{"compound": "hydroxylated monoclinic HfO2(001), with 7.6 bridging OH per nm², after adding 7.6 HF per nm²", "system": "one impact of a neutral 25 eV Ar atom, incidence: normal, impact parameters: 1.80 Å (H, 0.1 Å above origin) and 0.96 Å (F, 0.9 Å below origin), slab temperature: 0 K, depth origin: topmost host atom, positive downward", "method": "r2SCAN molecular dynamics", "remark": "the total energy wasn't well conserved; one trajectory, not a mean", "Ek(slab) after 39.6 fs [eV]": 7.81, "Ek(slab) after 59.1 fs [eV]": 8.47, "Ek(slab) after 130.5 fs [eV]": 8.99, "Ek(slab) after 189.2 fs [eV]": 8.73, "Ek(slab) after 214.9 fs [eV]": 8.31, "Ek(slab) after 263.4 fs [eV]": 7.62}
{"compound": "monolayer GaSe on a polar monolayer of CuBiP2Se6", "system": "√3×√3 on 1×1 cells, rotated by 30°, the polar layer strained to fit, the polar layer's dipole away from GaSe, which lies on its side without the Cu", "method": "r2SCAN+rVV10", "remark": "not checked against measurements", "valence band maximum relative to the vacuum above (at 0.43 of the way from Γ to M in the supercell's folded zone) [eV]": -5.887, "share of the VBM partial charge density in layer 1 from the bottom [%]": 55, "share of the VBM partial charge density in layer 2 from the bottom [%]": 45, "vacuum-aligned CBM (top-surface vacuum, supercell Γ) [eV]": -4.200, "proportion of the conduction-band-edge state localised in layer 1 from the bottom [%]": 97, "proportion of the conduction-band-edge state localised in layer 2 from the bottom [%]": 3}
{"compound": "In1 P1", "space_group": "F4̄3m", "system": "ordered Si-for-In substitution (1 per 8 In sites), cell formula In₇SiP₈, SG F4̄3m, charge 0, shear plane (111), shear direction [112̄], other σij = 0", "method": "RPBE", "true shear stress τ at γ = 1.4% [GPa]": 0.26, "true shear stress τ at γ = 3.5% [GPa]": 0.62, "true shear stress τ at γ = 7% [GPa]": 1.17, "true shear stress τ at γ = 10.5% [GPa]": 1.61, "true shear stress τ at γ = 14% [GPa]": 2.02, "true shear stress τ at γ = 17.5% [GPa]": 2.42}
{"compound": "Y adatom on a free-standing 1H-MoSe₂ monolayer with two neighbouring V_Se2 column vacancies, top and bottom Se missing in each", "system": "adsorption configuration, supercell of 77 atoms excluding the adatom", "method": "r2SCAN+rVV10", "highest occupied level relative to vacuum on the atom side [eV]": -4.66, "energy of the lowest unoccupied state referenced to the atom-side vacuum level [eV]": -4.04}
{"compound": "polar orthorhombic Hf₀.₂₅Zr₀.₇₅O₂ (space group 29) with cation-site Sc at 12.5% and compensating O vacancies on 3.12% of the O sublattice", "system": "fully relaxed Zr₂₁Hf₇Sc₄O₆₂ supercell, one special quasi-random structure", "method": "r2SCAN+rVV10", "⟨Z*⟩ of Sc [e]": 3.95, "⟨Z*⟩ of Zr [e]": 5.31, "⟨Z*⟩ of Hf [e]": 5.19, "⟨Z*⟩ of O [e]": -2.64}
{"compound": "Si on C's site near the interface of nitrided SiO2 on the polar faces of 4H-SiC", "system": "3.1 Å into the 4H-SiC from interface 2, the C face, (000-1), of 4H-SiC against nitrided SiO2, at a site bonded to 4 Si", "method": "TASK", "remark": "one site in one model; includes a wider rearrangement of the stack; not converged with the cell's size; the same calculation in HSE06 missed its lab check", "E(+4/+1) − EV in terms of the 4H-SiC valence band edge [eV]": 0.07}
{"compound": "bare β-Ga2O3(010)", "system": "surface Ga atom (bonded to 3 O, and to F of the adsorbate; 0.1 Å below the adsorbate-free surface's top heavy atom; one of 3 alike) beside reacted NF3 (split into NO (with O from the slab, with no bond to the surface) and 3 × F (on Ga)), coverage 0.73 per nm²", "method": "HSE06 ΔSCF on r2SCAN+rVV10 geometries", "remark": "its lab check passed, but had no case like this; the surface is metastable, as it has a lower form; its calibration, in a metal, may not carry over; other products may be lower", "Ga 2p3/2 BE (vs. E_vac of the adsorbate-free surface, one-point calibration to experiment) [eV]": 1123.64}
{"compound": "B2 Ti1", "space_group": "P6/mmm", "system": "Pt impurity, element-rich limits at μi = μi(pure element) or where a vacancy formation energy reaches zero, other compounds neglected", "method": "RPBE on r2SCAN geometries", "remark": "the same calculation in r2SCAN missed its lab check; may not be converged with the cell's size; this route is in doubt", "Ti-rich equilibrium activation enthalpy of diffusion via V_Ti, with its most stable site as the zero of energy [eV]": 11.19, "Q (V_Ti mechanism, equilibrium, B-rich, from the most stable site) [eV]": 6.21}
{"compound": "extra Co atom in OSG (SiCOH) in which one quarter of the bridges are CH₂", "system": "charge 0 e, most stable site in each amorphous cell, cell-averaged", "method": "r2SCAN", "remark": "not checked against measurements; the glass is a bond-switching model", "incorporation energy with respect to bulk Co [eV]": 3.06, "solution energy relative to a free cobalt atom [eV]": -1.57}
{"compound": "ordered ZnSe₀.₂₅S₀.₇₅", "space_group": "P4̄3m", "system": "substitutional O on the Se site (O_Se), chemically ordered alloy", "method": "HSE06", "nearest-neighbour O–Zn distance, charge state 0 [Å]": 2.06, "off-centre displacement of the O atom at charge 0 [Å]": 0.01}
{"compound": "first intermediate in the aqueous oxidation of the Si-Si bond of SiF3-SiH2PH2 (a cluster model of phosphorus-doped silicon) by H2O2", "system": "3 further explicit waters, etchant at 1 mol/L, multistep oxidation; at this point: adduct", "method": "ωB97M-V/SMD//B3LYP-D4", "bond order (Wiberg) of the Si–Si linkage to the departing fragment": 0.89, "IAO net charge q(Si) of the central atom [e]": 1.64, "leaving-silicon IAO charge [e]": 0.30, "bond order (Wiberg) of the new Si–O linkage": 0.33}
{"compound": "cubic diamond (C)", "system": "complex formed by a substitutional Mg dopant and a substitutional Be dopant (Mg_C–Be_C), charge -2, atom: Be with 6 C at 1.61 to 1.95 Å and 1 Mg at 1.92 Å, part of the defect", "method": "r2SCAN ΔSCF", "remark": "such values missed their lab check, which had only other elements; one k-point can split like atoms by about 0.3 eV", "Be 1s BE shift referenced to the beryllium-on-carbon defect with charge -2 [eV]": 4.32}
{"compound": "a-InZnO (In:Zn = 1:2)", "system": "O atom (bonded to 1 In and 3 Zn; to 1 In and 2 Zn without the defect; 3.73 Å from the defect) at an O vacancy with two H 4.3 Å away (charge 0; as two H on metals; the missing O was bonded to 4 In; the metals nearest to the vacant site are In at 2.2 Å, In at 2.7 Å, In at 2.7 Å, In at 2.9 Å and Zn at 3.0 Å)", "method": "HSE06 on r2SCAN geometries", "remark": "such values missed their lab check; a learned potential made the glass; includes a lasting rearrangement of the glass", "electric quadrupole coupling constant C_Q of the O-17 nucleus [MHz]": 1.39}
{"compound": "*MoF₆ → *MoF₅ + *F on NH*-precovered Mo(321), 10.8 NH* nm⁻²", "system": "1.11 nm² of surface per periodic cell", "method": "rev-vdW-DF2", "remark": "this method missed its lab check on clean surfaces' barriers; the layer rearranges into a higher form than its reference, and a lower one may exist; further bonds break past the saddle", "activation barrier relative to the adsorbed reactant [eV]": 1.06, "energy of the activated complex relative to the reactant in the gas phase [eV]": -1.45}
{"compound": "diffusion of the interstitial H along the coincidence interface of C54 TiSi2(001) with two sheets of graphene", "system": "matched at 1:4 surface cells, rotated by 0.1°, graphene strained by -2.8% and -3.4%, with a the shortest axis and c the longest", "method": "r2SCAN+rVV10", "remark": "the same calculation in r2SCAN missed its lab check; an idealized interface", "point-defect segregation energy from bulk TiSi₂ (negative if exothermic) [eV]": -0.75}
{"compound": "amorphous Ga-Zn oxide (Ga:Zn = 1:2)", "system": "Zn atom (with a share of the trapped electrons; neighbours O at 1.99, 1.99 and 2.02 Å; nearest metal Zn at 2.43 Å; 1.76 Å from the defect) at an O vacancy holding one H (charge -1; as H on metal; the missing O was bonded to 4 Zn; nearest metals Zn at 1.8 Å, Zn at 1.8 Å, Zn at 2.0 Å, Zn at 2.2 Å and Ga at 3.1 Å)", "method": "HSE06 on r2SCAN geometries", "remark": "such values missed their lab check; a learned potential made the glass; it may ionize in a larger cell; metals trap two of the electrons, and in HSE06 such forms are almost never as stable as charge +1", "QCC C_Q for Zn-67 [MHz]": 12.0, "asymmetry parameter η of the electric field gradient tensor": 0.23}
{"compound": "yttrium aluminum garnet (Y₃Al₅O₁₂)", "system": "Ni interstitial (Niᵢ)", "method": "DD-RSH-CAM", "remark": "a lower state may be missing; less sure for a partly filled d or f shell; the host's gap may be too wide; this method missed its lab check", "(+3/+2) CTL above the VBM [eV]": 1.31, "(+3/+2) CTL below the CBM [eV]": 6.77, "(+2/+1) CTL above the VBM [eV]": 5.61, "(+2/+1) CTL below the CBM [eV]": 2.46, "(+1/0) CTL above the VBM [eV]": 6.87, "(+1/0) CTL below the CBM [eV]": 1.21}
{"compound": "Al2 Cu1", "space_group": "I4/mcm", "system": "C16 structure, uniaxial tension along [110], all other stress components relaxed", "method": "r2SCAN", "remark": "past the first instability in r2SCAN", "deformation energy ΔE at 5% strain in tension [meV atom⁻¹]": 16.2, "deformation energy ΔE at 7.5% strain in tension [meV atom⁻¹]": 33.4, "deformation energy ΔE at 10% strain in tension [meV atom⁻¹]": 56.5, "deformation energy ΔE at 12.5% strain in tension [meV atom⁻¹]": 84.2}
{"compound": "an extra Au atom in amorphous HfO2", "system": "charge +3, Fermi level at mid-gap, mean over cells' lowest sites", "method": "r2SCAN+rVV10 on r2SCAN geometries", "remark": "not checked against measurements; a learned potential made the glass; the glass settled further in some cells", "incorporation energy with respect to bulk Au [eV]": 5.10, "solution energy relative to a free gold atom [eV]": 1.28}
{"compound": "inward migration of carbon at the Ni/Si-terminated (010) surface of NiSi", "system": "axes b < a < c, 1.7 C atoms/nm², from its most stable site up to 2.15 Å deep to that 2.15 to 4.3 Å deep", "method": "rev-vdW-DF2", "remark": "not checked against measurements; a host atom moved far off its site; the saddle leads to a state with a displaced host atom", "zero-point-exclusive overall barrier height [eV]": 1.64, "ΔZPE‡ [eV]": -0.01, "prefactor of the rate constant at 300 °C [s⁻¹]": 4.6e+12}
{"compound": "hydroxylated monoclinic ZrO₂ (1̄11) with a bridging OH density of 4.5 nm⁻²", "system": "reaction O-H* + ZnEt2 → O-ZnEt* + C2H6 (first ligand exchange), calculated in a cell of 1.33 square nanometers", "method": "r2SCAN+rVV10", "post-reaction bond distance R(Zn-O) of the newly formed bond [Å]": 1.80}
{"compound": "clean GaAs(110) surface after uptake of 11.8 H atoms/nm²", "system": "simulation cell with a 1.35 nm² cross-section parallel to the surface", "method": "HSE06//r2SCAN+rVV10", "remark": "a rebuilt layer, which a real surface needn't reach; r2SCAN+rVV10 missed its lab check on level shifts", "E_HOMO of the slab's top half (vs. vacuum level) [eV]": -5.63, "lowest unoccupied state in the upper half of the slab, referenced to the vacuum level [eV]": -3.30}
{"compound": "clean TiN(100) surface after uptake of 8.4 S atoms/nm²", "system": "simulation cell with a 0.71 nm² cross-section parallel to the surface", "method": "r2SCAN+rVV10", "remark": "a rebuilt layer, which a real surface needn't reach; the slab may be too thin", "electronic work function [eV]": 5.55, "work-function difference, modified minus unmodified surface [eV]": 2.75}
{"compound": "diamond cubic Si", "space_group": "Fd-3m", "system": "Se on Si's site next to Te on Si's site, in its lowest form at each charge", "method": "HSE06", "defect relaxation volume in charge state +1 at EF = E_VBM [Å³]": 17.1, "Ω_rel for q = +1 with EF at the conduction-band minimum [Å³]": 14.2, "biaxial strain coefficient of the formation energy ((001) plane, tensile strain positive) in charge state +1, Fermi energy at the valence-band maximum [meV/%]": -131, "minimum ∂E_form/∂ε over orientations, uniaxial tension along [110] with lateral relaxation, charge state +1, Fermi level at Ev [meV/%]": -87, "max. dE_f/dε over orientations (uniaxial stress ∥ [110], tensile ε > 0, q = +1, EF = E_VBM) [meV/%]": -36}
{"compound": "gas-phase reaction Hf(CH3)2Cp2 + HOSiH2OSiH2OH → Hf(OSiH2OSiH2OH)(CH3)2Cp + CpH", "system": "path: direct proton transfer from the second OH; second reactant: a molecular model of a pair of neighbouring silanols; surface modeled: silica", "method": "r2SCAN-D4//ωB97X-D3(BJ)", "remark": "not checked against measurements; part of the path wasn't followed, so the barrier may be higher", "enthalpy of the singlet transition state for step 2 of 2 relative to the separated reactants at 298 K [kJ/mol]": 23.0}
{"compound": "amorphous In-Ga-Zn oxide (In:Ga:Zn = 3:2:1)", "system": "O atom (bonded to 3 In and 1 Ga; 2.50 Å from the defect) at an O vacancy holding one H (charge -1; as H on metal; the missing O was bonded to 2 In and 1 Ga; nearest metals Ga at 1.9 Å, In at 2.3 Å, In at 2.3 Å, In at 3.3 Å and In at 3.5 Å)", "method": "r2SCAN", "remark": "not checked against measurements; a learned potential made the glass; it may ionize in a larger cell; metals trap two of the electrons, and in HSE06 such forms are almost never as stable as charge +1; without the cell's charged background, about 0.2 eV higher per unit of positive charge; with the core hole its sign may differ", "initial-state O 1s core-level binding energy shift relative to the O average in the defect-free film [eV]": -0.24, "initial-state ΔBE(O 1s) vs. the same atom without the defect [eV]": 0.39}
{"compound": "Al3 Ru2", "space_group": "I4/mmm", "system": "Br interstitial (Brᵢ), lowest-energy site, Br coordinated by 2 Al and 4 Ru, host Al pushed off lattice sites, Br from HBr with H₂ released", "method": "r2SCAN+rVV10 on rescaled r2SCAN geometries", "remark": "not checked against measurements; the small cell strains the interstitial, raising its energy", "heat of solution without zero-point correction [eV]": 6.67, "ZPE-corrected solution energy (ZPE from r2SCAN) [eV]": 6.69}
{"compound": "individual Ta adatom at the Pt(111) B-step with triangular microfacets", "method": "transition-state theory on PBEsol", "remark": "the same calculation in r2SCAN+rVV10 missed its lab check on barriers; the adatom is metastable, as it's lower once it enters or rearranges the surface; a lower route may have been missed", "rate constant k(25 °C) per path for descent of the step by hopping [s⁻¹]": 7.8e-07, "rate constant k(100 °C) per path for descent of the step by hopping [s⁻¹]": 0.0042, "rate constant k(250 °C) per path for descent of the step by hopping [s⁻¹]": 75, "rate constant k(400 °C) per path for descent of the step by hopping [s⁻¹]": 17000}
{"compound": "hydroxylated hexagonal La₂O₃(0001) surface at a coverage of 10.0 OH nm⁻²", "system": "N atom (in C8H20N2OTa; bonded to C and Ta; accepting an H bond from O) of the adsorbed product of the step O-Ta(NtBu)(NEt2)2* + H2O → O-Ta(NtBu)(NEt2)(OH)* + HNEt2 (earlier: Ta(NtBu)(NEt2)3 binds at O-H and loses NEt2 as HNEt2), surface coverage 0.83 nm⁻²", "method": "HSE06 ΔSCF on r2SCAN+rVV10 geometries", "remark": "its lab check passed, but had no case like this; one of several forms of this termination; the surface is metastable, as it has a lower form; the product may have lower forms; a little less sure, as it converged slowly", "N 1s BE (vs. E_vac of the adsorbate-free surface, one-point calibration to experiment) [eV]": 399.92}
{"compound": "amorphous Ga-Zn oxide (Ga:Zn = 2:1)", "system": "O atom (bonded to 2 Ga and 1 Zn at 1.82 to 1.95 Å), defect-free, quenched sample 3", "method": "HSE06 on r2SCAN geometries", "remark": "such values missed their lab check; a learned potential made the glass", "electric quadrupole coupling constant C_Q of the O-17 nucleus [MHz]": 5.08}
{"compound": "pristine AlN(101̄0)", "system": "Si atom (in Cl3Si; bonded to 3 Cl, and to N of the surface) of the adsorbed product of the step Si2Cl6 → SiCl3* + SiCl3* (SiCl3 = trichlorosilyl), surface coverage 1.08 nm⁻²", "method": "r2SCAN on r2SCAN+rVV10 geometries", "remark": "the product may have lower forms", "initial-state Bader charge of Si (no core hole) [e]": 2.91, "Bader charge on core-ionised Si, counting the hole's positive charge [e]": 2.42, "extra electrons in the adsorbate's Bader volumes with the core hole relative to the ground state (overestimate of charge transfer)": 0.44}
{"compound": "*Ir(CH₂CHCH₂)(CO)₃ → *Ir(CH₂CHCH)(CO)₃ + *H on CO*-precovered Ir(111), 5.6 CO* nm⁻²", "system": "1.61 nm² of surface per periodic cell", "method": "harmonic transition-state theory on optB88-vdW//rev-vdW-DF2", "remark": "the same calculation in rev-vdW-DF2 missed its lab check on clean surfaces' barriers; the barrier may be far too high, as the path may not begin at the reactant's lowest pose; may be too fast, as any rise to the separated fragments isn't counted", "log10 of the reactive sticking probability at 300 °C, assuming no blocking by the layer": 0.0}